DFT results

At the DFT-PBE level, LaIr₃ (No. 166) shows a calculated band-gap energy of 0.00 eV. As measured, LaIr3 (R-3m) has a band gap of 0 eV (a metal, no gap).

According to DFT (r2SCAN), YNO₄ (No. 141) has a V/N of 10.8 Å³/atom.

According to DFT-PBE, Li2(N3)Cl (P-4m2) has a K_0 of 24 GPa.

At the r2SCAN+U level, VP₂O₇ (No. 43) shows a calculated band-gap energy of 2.55 eV.

At the DFT (r2SCAN) level, Cu₂MnCl₄ (No. 65) shows a V/N of 20.3 Å³/atom.

According to DFT (r2SCAN), LiAsSe (No. 13) has a calculated band-gap energy of 1.51 eV.

According to PBEsol+DMFT at 600 K with a fixed double counting, paramagnetic, MgTi₄MnBi₂ (No. 140) (double counting: fixed, kelvin: 600) has a gap in the paramagnetic DMFT spectral function of 0.0 eV, a DMFT quasiparticle mass enhancement m*/m_b of 1.5, a γ per formula unit (DMFT) of 43.9 mJ/(mol K²), a maximum persistent local magnetic moment along one axis in the paramagnetic state (DMFT) of 0.9 Bohr magnetons and a maximum instantaneous local moment along a single axis (DMFT) of 2.25 Bohr magnetons.

According to DFT-PBE, Cs₂MnCl₆ (No. 225) has a maximum on-site magnetic moment of 2.75 Bohr magnetons, a magnetization of 0.00 T and a ferromagnetic stabilization energy relative to the lowest competing magnetic order of -1 meV per magnetic atom.

According to DFT (r2SCAN), GdAuAl (No. 62) has a density of 9.97 g/cm^3, a formation energy with respect to competing phases of -36 meV atom⁻¹, a cohesive energy of 4.50 eV per atom and a DOS(E_F) of 0.48 per eV per atom.

At the r2SCAN+rVV10 level, Ca₂CoRuO₆ (No. 148) shows a net spin moment of 0.30 μ_B/atom.

According to DFT (r2SCAN), ZrZn₂Al₂ (No. 65) has a net spin moment of 0.00 μ_B/atom.

According to r2SCAN+U, Na₂NiOsO₆ (No. 14) has a density of 6.01 g/cm^3 and a formation energy with respect to competing phases of 9 meV atom⁻¹.